According to PBEsol, the band of the Si-O stretch of OH bonded to Hf and Si (one mode per cell) at the reacting site before the step O-HfCl3* + NH3 → O-HfCl2(NH2)* + HCl (earlier: HfCl4 binds at O-H and loses Cl as HCl) on alpha-cristobalite SiO2 (101) surface carrying 4.9 × 10¹⁴ single silanols/cm² (1.6 nm² surface cell) (remark: not checked against measurements; less sure, as it couples to atoms that were held; rough, from few k-points) has an IIR per cell (in-plane, x + y) of 280 km/mol.